DFT results

Q: What does HSE06 hybrid DFT give for CsNaTl2Be2F8 in P3m1?
A: The E<sub>f</sub> is -2.79 eV/atom.